r²SCAN+rVV10 gives polar orthorhombic (Pca21) ZrO2 with Ba on 3.12% of the cation sites and compensating vacancies on 1.56% of the O sites ((111) film at -1% biaxial strain, one quasi-random Zr31BaO63 cell, uniform polarization reversal with the polar and spacer layers swapping roles) a mean travel of the anions relative to the cations of 0.549 Å and an effective charge of an anion over its travel of -1.97 e. r²SCAN+rVV10 predicts that polar orthorhombic (Pca21) HfO2 with Ga on 12.5% of the cation sites and Nb on 12.5% of the cation sites (stress-free, one quasi-random Hf24Ga4Nb4O64 cell, uniform polarization reversal through the tetragonal structure) (remark: the tetragonal structure is distorted) has a mean travel of the anions relative to the cations of 0.417 Å and an effective charge of an anion over its travel of -1.94 e. r²SCAN+rVV10 predicts that barium-doped HfO2 in the polar Pca2_1 phase, Ba on 3.12% of cation sites with compensating V_O on 1.56% of O sites ((001) film, +1% biaxial strain, Hf31BaO63 SQS cell, homogeneous polarization switching with polar and spacer layers interchanged) has a mean travel of the anions relative to the cations of 0.517 Å and an effective charge of an anion over its travel of -1.91 e. r²SCAN+rVV10 predicts that wurtzite AlN with Yb on 33.3% of the cation sites (stress-free, one quasi-random Al32Yb16N48 cell, uniform polarization reversal through the layered hexagonal structure) has a mean travel of the anions relative to the cations of 1.095 Å and an effective charge of an anion over its travel of -3.00 e. r²SCAN+rVV10 predicts that O-deficient orthorhombic Pca2_1 HfO2 with uncompensated vacancies on 3.12% of the O sites (stress-free Hf32O62 supercell, uniform polarization switching with interchange of the polar and nonpolar layers) has a mean travel of the anions relative to the cations of 0.578 Å and an effective charge of an anion over its travel of -2.01 e. r²SCAN+rVV10 gives polar orthorhombic (Pca21) ZrO2 with Y on 6.25% of the cation sites and compensating vacancies on 1.56% of the O sites (stress-free, one quasi-random Zr30Y2O63 cell, uniform polarization reversal with oxygen crossing the cation planes, through Pbcm) a mean travel of the anions relative to the cations of 0.720 Å and an effective charge of an anion over its travel of -2.01 e. r²SCAN+rVV10 predicts that wurtzite ZnO with Li on 8.33% of the cation sites and Ga on 8.33% of the cation sites (stress-free, one quasi-random Zn40Li4Ga4O48 cell, uniform polarization reversal through the layered hexagonal structure) has a mean travel of the anions relative to the cations of 1.217 Å and an effective charge of an anion over its travel of -2.01 e. r²SCAN+rVV10 gives polar orthorhombic (Pca21) HfO2 ((001) film at 0% biaxial strain, uniform polarization reversal with oxygen crossing the cation planes, through Pbcm) a mean travel of the anions relative to the cations of 0.688 Å and an effective charge of an anion over its travel of -2.04 e. r²SCAN+rVV10 predicts that polar orthorhombic (Pca21) ZrO2 with Y on 6.25% of the cation sites and Ta on 6.25% of the cation sites ((001) film at -2% biaxial strain, one quasi-random Zr28Y2Ta2O64 cell, uniform polarization reversal with oxygen crossing the cation planes, through Pbcm) has a mean travel of the anions relative to the cations of 0.687 Å and an effective charge of an anion over its travel of -1.96 e. r²SCAN+rVV10 gives polar orthorhombic (Pca21) ZrO2 with Ge on 3.12% of the cation sites (no applied stress, Zr31GeO64 quasirandom supercell (one configuration), homogeneous reversal via polar-spacer layer interchange) a mean travel of the anions relative to the cations of 0.529 Å and an effective charge of an anion over its travel of -1.96 e. r²SCAN+rVV10 gives yttrium-doped ZrO2 in the polar Pca2_1 phase, Y on 6.25% of cation sites with compensating V_O on 1.56% of O sites ((001) epitaxial film, biaxial strain of +1%, alloy modelled by one Zr30Y2O63 SQS, spatially uniform switching via a tetragonal structure) (remark: the tetragonal structure is no minimum here, so the path may pass by others) a mean travel of the anions relative to the cations of 0.511 Å and an effective charge of an anion over its travel of -1.93 e. r²SCAN+rVV10 gives polar orthorhombic (space group No. 29) ZrO2 co-substituted with Gd (12.5% of cation sites) and Si (6.25% of cation sites) plus compensating O-site vacancies (3.12% of O sites) (fully relaxed, one Zr26Gd4Si2O62 SQS, uniform shift-across (SA) switching path through Pbcm, O passing through the cation planes) (remark: the polar phase is strongly distorted) a mean travel of the anions relative to the cations of 0.852 Å and an effective charge of an anion over its travel of -2.00 e.